Computed values

crystal & symmetry & system & functional & remark & result \\
\hline
kesterite Ag2ZnGeS4 & I-4 & - & r2SCAN & - & per-axis rms displacement of Ag atoms from equilibrium at 0 K 0.055 Å; per-axis rms displacement of Zn atoms from equilibrium at 0 K 0.050 Å; per-axis rms displacement of Ge atoms from equilibrium at 0 K 0.042 Å; per-axis rms displacement of S atoms from equilibrium at 0 K 0.053 Å \\
PrEr$_3$S$_6$ & P2$_1$/m & calculated at 300 K & r2SCAN & - & third-order anharmonic force in classically sampled thermal configurations as a percent of the harmonic force 17; four-phonon percentage of the total scattering rate of heat-carrying phonons 4; percentage of lattice thermal conductivity from wave-like tunnelling 6 \\
Ba5SrS6 & C2/m & holes & r2SCAN+SOC & - & S at carrier concentration 1e+18 cm⁻³ and T = 900 K 798 uV/K; S at carrier concentration 1e+19 cm⁻³ and T = 900 K 600 uV/K; S at carrier concentration 1e+20 cm⁻³ and T = 900 K 403 uV/K; S at carrier concentration 1e+21 cm⁻³ and T = 900 K 212 uV/K \\
Sb8Se3S9 & P-1 & - & r2SCAN+SOC & The undoped crystal's own electrons and holes change the coefficient by 10 μV/K or more up to 10¹⁸ per cm³ at 900 K, and the second set's often at heavier doping and lower temperature too. Those values hang on the gap, and on giving electrons and holes the same relaxation time. r2SCAN usually makes a gap too narrow. In the DFT code and without spin-orbit coupling, HSE06 gives these bands a gap of 1.68 eV & intrinsic conductivity per unit relaxation time (σ/τ) along the best-conducting principal axis at T = 600 K 9.6e-05 ×10¹⁸ per Ω m s; intrinsic conductivity per unit relaxation time (σ/τ) along the best-conducting principal axis at T = 900 K 0.010 ×10¹⁸ per Ω m s; σ$_2$/τ (undoped, 600 K) 2.8e-05 ×10¹⁸ per Ω m s; σ$_2$/τ (undoped, 900 K) 0.0028 ×10¹⁸ per Ω m s; smallest principal value of intrinsic σ/τ at 600 K 7.5e-06 ×10¹⁸ per Ω m s; smallest principal value of intrinsic σ/τ at 900 K 0.00076 ×10¹⁸ per Ω m s \\